Task: estimate the optB88-vdW//r²SCAN+rVV10 result for the reaction Mo(MeCp)(CO)2(NO) → Mo(MeCp)(CO)(NO)* + CO (Mo(MeCp)(CO)2(NO) = dicarbonyl(methylcyclopentadienyl)(nitrosyl)molybdenum) at a full inhibitor layer of bis(dimethylamino)dimethylsilane (bound by SiMe2(NMe2)2 + H* → SiC4H12N* + C2H7N; 2.1 per nm²), less one molecule per cell, on amorphous SiO2 film surface with an areal OH density of 4.1/nm² (1.45 nm² cell) (remark: not checked against measurements; one patch of a glass that a learned potential made; the reference layer relaxed to a lower form; the slab has a lower form).
Answer: ETS − E(separated reactants) 1.05 eV, activation barrier relative to the adsorbed state 2.07 eV, TS energy on the inhibited surface relative to that on the uninhibited surface, each at its best site 0.37 eV, E(adsorbed products) − E(separated reactants) 1.01 eV and overall reaction energy, separated reactants to separated products 1.05 eV

Q: What does transition-state theory on r²SCAN+rVV10 give for the reaction Ru(tmm)(CO)3 → Ru(tmm)(CO)2* + CO (Ru(tmm)(CO)3 = tricarbonyl(trimethylenemethane)ruthenium) at a full inhibitor layer of butanethiol (bound by BuSH + F* → C4H9S* + HF; 4.2 per nm²), less one molecule per cell, on amorphous HfO2 with 6.7 F per nm² (1.19 nm² cell, gas at 10 Pa) (remark: not checked against measurements; one patch of a glass that a learned potential made; the slab has a lower form; with estimated vibrations)?
A: The Arrhenius activation energy at 250 °C, relative to the adsorbed state is 1.90 eV, the log10 A (s⁻¹), reaction from the adsorbed state, 250 °C is 12.7, the common logarithm of the forward reaction rate coefficient (per second, from the adsorbed state) at 250 °C is -5.6, the log10 of the reverse rate constant in s⁻¹ at 250 °C is 10.9 and the log10 of the reactive uptake coefficient at 250 °C is -16.8.